Cu6Zn3As4S12 (P1, No. 1) / HSE06 / calculated bandgap energy: 1.7 eV
In3O3(PO4) (R3m, No. 160) / r²SCAN / O 2p PDOS per atom integrated over occupied states: 5.0 / DOS-weighted average of E − E_VBM over occupied O 2p states: -2.05 eV